Calculations on monoclinic InTl3Li2I6 in C2/m with r2SCAN+rVV10 yield a modulus of the indium nuclear quadrupole coupling e²Qq/h of 49.3 MHz and a highest NQR transition frequency for In of 8.05 MHz.